Simulation summary

tetragonal As4SiSnZn2 (I-42m), n-type carriers; HSE06 + spin-orbit coupling; highest power factor over relaxation time (with a coefficient of at least 100 microvolt per K, 600 K) 14 ×10¹⁰ W/(m K² s); highest power factor over relaxation time (with a coefficient of at least 100 microvolt per K, 900 K) 29 ×10¹⁰ W/(m K² s)
tetragonal BLiO4Si (I-4); r²SCAN; static permittivity 5.9
thortveitite-type Mg2O7P2, n-type carriers; HSE06 + spin-orbit coupling; Seebeck coefficient at 600 K (doping 1e+18 per cm³) -486 μV/K; Seebeck coefficient at 600 K (doping 1e+19 per cm³) -290 μV/K; Seebeck coefficient at 600 K (doping 1e+20 per cm³) -118 μV/K
monoclinic AgFeO2 (C2/c), temperature: 600 K; r²SCAN+U; cubic forces at classical thermal displacements percent of harmonic 28; four phonon percent of heat carrying phonons scattering 19; tunnelling percent of conductivity 13